Computed values

Formula, Space group, Theory, Formation energy per atom [eV per atom]
L10 NiCu, -, r2SCAN, 0.08
potassium metathioborate, R-3c, r2SCAN, -1.03
SrAuIn, Pnma, r²SCAN+rVV10, -0.73
Mg2ZnS3, Cc, r2SCAN, -1.41
Zr3AlO, Cmcm, r2SCAN, -1.42
BaLa2MgO5, I4/mcm, r2SCAN, -3.30
Pb8Sn7TaTe16, Cm, r²SCAN+rVV10, -0.30
Cu2Al2Te3S, C2, r2SCAN, -0.53
La7Ti8VSb8O48, P312, r²SCANh, -2.79
Zn2PtO4, Imma, r2SCAN, -1.22
CoSbTe, P213, r²SCAN+rVV10, -0.16
BaAu3In3, Pmmn, r2SCAN, -0.58
CaFeSi, P4/nmm, r2SCAN, -0.37
ScNi5, P6/mmm, r2SCAN, -0.26
sulvanite-type copper vanadium selenide, -, r2SCAN, -0.58
Ba3Al2Ge3, Pnma, r2SCAN, -0.53
InNbF6, R-3, r2SCAN, -3.02
Ag4CrIr3(SO4)8, P-1, r²SCANh, -1.23
LiZnBO3, Cc, r2SCAN, -2.24
LuMg4Al3Cr4S16, P2/m, r2SCAN, -1.40
MgP2, P21/c, r2SCAN, -0.48
SmGaTe2, R-3m, r²SCAN+rVV10, -1.07
Sc2Mg4Co, I4/mmm, r2SCAN, -0.13
Ac2BiO2, I4/mmm, r2SCAN, -2.88